{"formula": "AgYP₂Se₆", "sg": "P-31c", "xc": "r²SCAN+rVV10", "pressure coefficient of the band gap dE_g/dP [meV/GPa]": -65.4, "calculated band gap volume deformation potential [eV]": 1.51, "calculated rate of change of the minimum vertical gap with the natural logarithm of volume [eV]": 1.42, "bulk modulus (K) [GPa]": 23.1}
{"formula": "C₁₃H₁₀Br₂N₂O", "sg": "P2₁2₁2", "xc": "r²SCAN+rVV10", "n-type DOS effective mass [m₀]": 6.5, "effective density of states for electrons at T = 300 K [per cm³]": 4.2e+20, "gap to the next-higher conduction band [eV]": 0.00, "m_h* [m₀]": 5.2, "hole density-of-states effective mass [m₀]": 4.4, "N_V (300 K) [per cm³]": 2.3e+20}
{"formula": "lithium neptunium tantalum nitride (Li₄NpTa₃N₈)", "sg": "R-3m", "xc": "r2SCAN", "V/N [A^3/atom]": 11.0}
{"formula": "lithium ruthenium hydride (Li₄RuH₆)", "sg": "R-3c", "xc": "r2SCAN", "average partial charge on lithium by Bader partitioning [e]": 0.88, "average partial charge on ruthenium by Bader partitioning [e]": -0.15, "average partial charge on hydrogen by Bader partitioning [e]": -0.56}
{"formula": "V₂MnAg₂BaO₈", "sg": "P-3", "xc": "r²SCAN+U", "mean-field transition temperature T_MF [K]": 8.6, "Curie–Weiss θ [K]": 8.5}
{"formula": "Ba2OsOF6", "sg": "Cc", "xc": "r²SCAN shifted to the HSE06 gap", "refractive index along a* (λ = 589 nm)": 1.64, "n (E ∥ b, λ = 589 nm)": 1.65, "refractive index for 589 nm light polarised parallel to the c-axis": 4.43}
{"formula": "Sr-Ir-In-Sn compound SrIr₂InSn", "sg": "P4/nmm", "xc": "r2SCAN", "ħω_p (intraband, unscreened) [eV]": 3.71, "lowest bare plasma energy over all polarisations [eV]": 3.48, "lowest plasmon energy [eV]": 12.88, "Q_LSP (−ε′/ε″) at 633 nm": 0.25, "opaque-surface solar absorptance α_sol [%]": 41, "T_vis of a 10 nm film [%]": 28}
{"formula": "LiAuCl4", "sg": "C2/c", "xc": "r²SCAN+rVV10", "average electron effective mass [m₀]": 1.20}
{"formula": "Ti2MoGa3", "sg": "Cmmm", "xc": "r2SCAN", "average QTAIM atomic volume of Ti [Å^3]": 11.2, "average QTAIM atomic volume of Mo [Å^3]": 18.1, "average QTAIM atomic volume of Ga [Å^3]": 17.3}
{"formula": "calcium platinum aluminum silicide (CaPtAl₂Si)", "sg": "I4mm", "xc": "r2SCAN", "average interband ε₂ between 800 and 2500 nm": 12}
{"formula": "Ti-Fe-Al compound Ti₂Fe₃Al", "sg": "P4/mmm", "xc": "r2SCAN", "net spin moment [Bohr magnetons per atom]": 0.00}
{"formula": "Zr-Rh-Pt compound Zr₂Rh₅Pt", "sg": "Pbam", "xc": "r2SCAN", "Fermi-level DOS including spin-orbit effects [per eV per atom]": 0.63, "binding energy per atom relative to free atoms (SOC included) [eV per atom]": 6.15}
{"formula": "Dy6Co2Ga", "sg": "Immm", "xc": "r2SCAN", "average QTAIM atomic volume of Dy [Å^3]": 22.2, "average QTAIM atomic volume of Co [Å^3]": 23.8, "average QTAIM atomic volume of Ga [Å^3]": 34.4}
{"formula": "B2 AgMg", "xc": "r2SCAN", "wavelength of the dip in reflectivity [nm]": 630, "reflectance at the local minimum of the reflection spectrum [%]": 63}
{"formula": "Ca₃Cu₃As₄O₁₆", "sg": "P2₁/c", "xc": "r2SCAN", "second-order elastic constant C44 [GPa]": 47.5, "second-order elastic constant C55 [GPa]": 36.0, "second-order elastic constant C66 [GPa]": 26.8, "second-order elastic constant C15 [GPa]": 6.6, "second-order elastic constant C25 [GPa]": 2.2, "second-order elastic constant C35 [GPa]": -4.7}
{"formula": "Sc-Mg-Ag compound Sc₃Mg₄Ag", "sg": "P4/mmm", "xc": "r2SCAN", "average partial charge on scandium by Bader partitioning [e]": 0.85, "average partial charge on magnesium by Bader partitioning [e]": -0.10, "average partial charge on silver by Bader partitioning [e]": -2.15}
{"formula": "Co₃TeO₆", "sg": "R3", "xc": "r²SCAN+U shifted to the HSE06 gap", "RI at 589 nm (polarization ⊥ c)": 2.13, "refractive index for 589 nm light polarised parallel to the c-axis": 2.09}
{"formula": "Sr-Al compound Sr₅Al₉", "sg": "R-3m", "xc": "r2SCAN", "plasma energy ħω_p [eV]": 3.10, "√⟨v_F²⟩ [×10⁵ m/s]": 4.82, "bulk resistivity × electron mean free path [×10⁻¹⁶ Ω m²]": 26.3, "smallest intraband plasma frequency [eV]": 1.42, "maximum plasma frequency [eV]": 3.66, "resistivity × MFP along the best axis [×10⁻¹⁶ Ω m²]": 19.3}
{"formula": "Zr-Ag-Al compound Zr₁₂AgAl₃", "sg": "P4/mmm", "xc": "r2SCAN", "CIE 1976 lightness": 80, "CIELAB a* (+ red, − green)": 0.00, "yellowness (b*)": 1, "metric chroma C*_ab": 1}
{"formula": "Rb2TlNpS4", "sg": "P2/m", "xc": "r²SCAN+rVV10", "V/N [A^3/atom]": 29.1}
{"formula": "scandium indium sulfide (ScIn₃S₆)", "sg": "R3", "xc": "r2SCAN", "scandium 3d occupation number per atom": 1.5, "indium 5s occupation number per atom": 0.9, "indium 5s band centre (filled states only, valence band top at zero) [eV]": -5.80, "indium 5p occupation number per atom": 1.5, "sulfur 3p occupation number per atom": 4.7, "sulfur 3p band centre (filled states only, valence band top at zero) [eV]": -1.92}
{"formula": "La-Cu-In-Ga compound La₂Cu₃InGa₄", "sg": "P-4m2", "xc": "r2SCAN", "E_form [eV per atom]": -0.52}
{"formula": "Y2MgAg", "sg": "Fm-3m", "xc": "r2SCAN", "imaginary part of the dielectric constant due to interband transitions at 0.5 eV": 44, "imaginary part of the dielectric constant due to interband transitions at 0.75 eV": 32, "imaginary part of the dielectric constant due to interband transitions at 1 eV": 21, "imaginary part of the dielectric constant due to interband transitions at 1.25 eV": 14, "imaginary part of the dielectric constant due to interband transitions at 1.5 eV": 13, "imaginary part of the dielectric constant due to interband transitions at 2 eV": 12}
{"formula": "Fe-Ni-Rh compound Fe₄Ni₅Rh₂", "sg": "P-1", "xc": "r2SCAN", "iron 3d occupation number per atom": 6.6, "DOS-weighted average of E − E_F over occupied Fe 3d states [eV]": -3.22, "nickel 3d occupation number per atom": 8.8, "DOS-weighted average of E − E_F over occupied Ni 3d states [eV]": -2.24, "rhodium 4d occupation number per atom": 8.4, "DOS-weighted average of E − E_F over occupied Rh 4d states [eV]": -3.02}
{"formula": "GeSi", "sg": "P-3m1", "xc": "r2SCAN", "average partial charge on germanium by Bader partitioning [e]": -0.09, "average partial charge on silicon by Bader partitioning [e]": 0.09}
{"formula": "YRh2PtB", "sg": "P4/mmm", "xc": "r2SCAN", "second-order elastic constant C11 [GPa]": 329, "second-order elastic constant C12 [GPa]": 137, "second-order elastic constant C13 [GPa]": 118, "second-order elastic constant C33 [GPa]": 376, "second-order elastic constant C44 [GPa]": 56.2, "second-order elastic constant C66 [GPa]": 88.3}
{"formula": "W2MoSe4S2", "sg": "P3m1", "xc": "r²SCAN+rVV10", "average QTAIM atomic volume of W [Å^3]": 13.6, "average QTAIM atomic volume of Mo [Å^3]": 13.6, "average QTAIM atomic volume of Se [Å^3]": 24.1, "average QTAIM atomic volume of S [Å^3]": 23.0}
{"formula": "Sr2PbO4-type Mn₂GeO₄", "xc": "r²SCAN+U", "second-order elastic constant C11 [GPa]": 339, "second-order elastic constant C12 [GPa]": 160, "second-order elastic constant C13 [GPa]": 86.4, "second-order elastic constant C22 [GPa]": 245, "second-order elastic constant C23 [GPa]": 121, "second-order elastic constant C33 [GPa]": 333}
{"formula": "lanthanum magnesium silicide (LaMg₄Si₂)", "sg": "P4₂/mnm", "xc": "r2SCAN", "average partial charge on lanthanum by Bader partitioning [e]": 1.40, "average partial charge on silicon by Bader partitioning [e]": -3.00}
{"formula": "C₁₃H₁₂AlCl₃N₂", "sg": "P-1", "xc": "r²SCAN+rVV10", "average partial charge on nitrogen by Bader partitioning [e]": -1.43, "average partial charge on hydrogen by Bader partitioning [e]": 0.14, "average partial charge on aluminum by Bader partitioning [e]": 2.48, "average partial charge on carbon by Bader partitioning [e]": 0.10, "average partial charge on chlorine by Bader partitioning [e]": -0.83}
{"formula": "CoAs2", "sg": "Pbca", "xc": "HSE06", "calculated direct band gap [eV]": 0.95, "calculated electronic band gap E_g with SOC included [eV]": 0.94, "expt.": "CoAs2 (P21/c): band gap = 0.35 eV (thermal gap, approximate)"}
{"formula": "Cu₂Ca₃Ge₂P₄", "sg": "P-3m1", "xc": "r²SCAN+rVV10", "imaginary part of the dielectric constant due to interband transitions at 0.5 eV": 1.5, "imaginary part of the dielectric constant due to interband transitions at 0.75 eV": 0.73, "imaginary part of the dielectric constant due to interband transitions at 1 eV": 1.0, "imaginary part of the dielectric constant due to interband transitions at 1.25 eV": 1.5, "imaginary part of the dielectric constant due to interband transitions at 1.5 eV": 1.8, "imaginary part of the dielectric constant due to interband transitions at 2 eV": 5.2}